* PtNi2Ga (I-4m2, tetragonal), (100) facet, 7.5 Å thick: HSE06 work function φ 4.84 eV
* CaPd2Sn, thin (001)-oriented layer, thickness ≈ 11 Å, indices referred to the ordered cell, Cd substituted for the outermost Ca: PBEsol work function φ 4.42 eV